Calculations on (001)-oriented tetragonal P4mm BaTiO3 sandwiched between SrO-terminated SrRuO3(001) (bottom) and Al(001) (top), with the electrodes shorted (17 cation planes thick, ending in TiO2, cubic perovskite SrRuO3 and fcc Al strained to fit the film, abrupt single-domain model, polarized away from the top interface, reached by spontaneous reversal from the opposite polarity, planes counted from the interface that the polarization points away from) with r²SCAN+rVV10 (remark: not checked against measurements; an electrode reconstructed) yield an out-of-plane polar off-centering of cations relative to anions in cation plane 13 of 0.15 Å, an out-of-plane polar off-centering of cations relative to anions in cation plane 14 of 0.14 Å, an out-of-plane polar off-centering of cations relative to anions in cation plane 15 of 0.15 Å, an out-of-plane polar off-centering of cations relative to anions in cation plane 16 of 0.14 Å and an out-of-plane polar off-centering of cations relative to anions in cation plane 17 of 0.11 Å.